DFT results

## Co2FeAl (space group Fm-3m), Ag substituting for Co, 25% Ag
hybrid DFT (HSE06) results
mean density of states in a window of roughly ±0.4 eV centred on EF: 0.194 states/eV per atom
spin polarization near the Fermi level: 11.02 %
total spin magnetic moment of the cell: 11.64 μB
highest spin magnetic moment among all atomic sites: 3.439 μB

## tetragonal Hf3Ni2Zn (space group P4/mmm)
DFT (PBEsol) results
mean density of states in a window of roughly ±0.4 eV centred on EF: 0.916 states/eV per atom

## cubic Sc4Ir3RhPt4Zn4 (space group P-43m)
DFT (PBEsol) results
mean density of states in a window of roughly ±0.4 eV centred on EF: 0.369 states/eV per atom
alloy formation enthalpy from the F-43m parent compounds ScRhPtZn and ScIrPtZn: -0.364 meV per atom

## MgZr9In2 (space group P4/mmm)
DFT (r2SCAN) results
mean density of states in a window of roughly ±0.4 eV centred on EF: 0.900 states/eV per atom

## hexagonal CaPt4Al6 (space group P-6m2), neutral Al-on-Ca antisite defect, 66-atom cell
DFT (r2SCAN) results
mean density of states in a window of roughly ±0.4 eV centred on EF: 0.342 states/eV per atom

## tetragonal BaRh2SnAs (space group I4mm), As-site Zn, 1 in 5
optB88-vdW results
mean density of states in a window of roughly ±0.4 eV centred on EF: 0.446 states/eV per atom

## cubic Ti3Sn (space group Pm-3m), Sn-site Hf, 1 in 8
DFT (r2SCAN) results
mean density of states in a window of roughly ±0.4 eV centred on EF: 1.292 states/eV per atom

## rhombohedral La8AsSe4S3 (space group R-3m)
hybrid DFT (HSE06) results
mean density of states in a window of roughly ±0.4 eV centred on EF: 0.398 states/eV per atom